Simulation summary

1. amorphous SiO2 slab terminated with OH at an areal density of 4.1 nm⁻², etch step (*O)3SiF + HCl(g) + NH3(g) → (*O)2SiClF + *OH + NH3(g) (HCl breaking the Si-O back bond, with NH3 as the proton's relay), at the Si atom initially bonded to one F (1.58 Å) and three O (1.60, 1.61, 1.63 Å), 1.63 Å bond cleaved, 1.45 nm² surface cell: HSE06-D3(BJ)//r2SCAN+rVV10 with a CCSD(T) cluster correction (remark: not checked against measurements; a proton is already shared or passed in the adsorbed state; one patch of a glass that a learned potential made; one site of one small amorphous model; the reference surface relaxed to a lower form; the surface is metastable, as it has a lower form) co-adsorption energy of the two reactant molecules (negative if bound) -1.46 eV
2. (0001) face of beta-Si3N4 carrying 6.0 NH2 and 6.0 NH groups per square nanometer, etch step (*N)2(*NH)Zr(NH2) + HF(g) + H2O(g) → (*N)2(*NH)ZrF + H2O(g) + NH3(g) (HF replacing NH2, with H2O as the proton's relay; Zr in place of the reacting Si atom; the site also has a dative bond to *NH), A_cell = 1.50 nm²: HSE06-D3(BJ)//r2SCAN+rVV10 (remark: not checked against measurements; a proton is already shared or passed in the adsorbed state) co-adsorption energy of the two reactant molecules (negative if bound) -1.39 eV